Computed values

crystal; method; interface energy [J/m²]
Ho/InAs(001) metal-semiconductor junction; r2SCAN; -3.45
LaGe on ZnS(110); r2SCAN; -1.16
PtSn2/Si(111) metal-semiconductor junction; r2SCAN; 0.46
YTe on AlSb(001); r2SCAN; -0.10
Ru/AlP(110) metal-semiconductor junction; r2SCAN; 1.17
YCu2/ZnO(000-1) metal-semiconductor junction; r2SCAN; -2.82
Ni3Sb/Si(111) metal-semiconductor junction; r2SCAN; -0.72
LuSi/Si(001) metal-semiconductor junction, with interfacial P; r2SCAN; 0.88